formula, symmetry, theory, Debye temperature from elastic constants [K]
Sr2ZrHfO6, P4mm, SevenNet-l3i5 (machine-learned potential), 445.3